Within HSE, a strontium dopant on a hafnium site neighboring an yttrium dopant on a hafnium site (SrHf–YHf) in ordered Hf0.5Zr0.5O2 [Pc, no. 7] (alloy in an ordered configuration) (remark: the host may rearrange around Sr_Hf–Y_Hf(+2); the host may rearrange around Sr_Hf(+2)) is found to have a pair binding energy (isolated defects minus complex) for Sr_Hf^•• + Y_Hf^× ⇌ (Sr_Hf-Y_Hf)^•• of 0.23 eV. Within r²SCAN, Si on Hf's site next to interstitial F in monoclinic HfO2 [P21/c] (remark: the host may rearrange around Si_Hf–F_i(0); Si_Hf–F_i can rearrange into a lower defect; the host may rearrange around F_i(0); F_i can rearrange into a lower defect) is found to have a pair binding energy (isolated defects minus complex) for Si_Hf^× + F_i^× ⇌ (Si_Hf-F_i)^× of 0.91 eV. Within PBE0, a boron dopant on a silicon site neighboring a boron dopant on a silicon site (BSi–BSi) in low quartz (SiO2) is found to have a pair binding energy (isolated defects minus complex) for B_Si′ + B_Si^× ⇌ (B_Si-B_Si)′ of 0.67 eV and a pair binding energy (isolated defects minus complex) for B_Si′ + B_Si′ ⇌ (B_Si-B_Si)′′ of -1.37 eV. A boron dopant on an aluminum site neighboring a calcium dopant on an aluminum site (BAl–CaAl) in AlN was studied in HSE, where its pair binding energy (isolated defects minus complex) for Fermi level at the valence band maximum equals 0.38 eV, its pair binding energy (isolated defects minus complex) for Fermi level in the middle of the gap equals 0.37 eV, its pair binding energy (isolated defects minus complex) for Fermi level at the conduction band minimum equals 0.37 eV and its pair binding energy (isolated defects minus complex) for neutral defects equals 0.90 eV.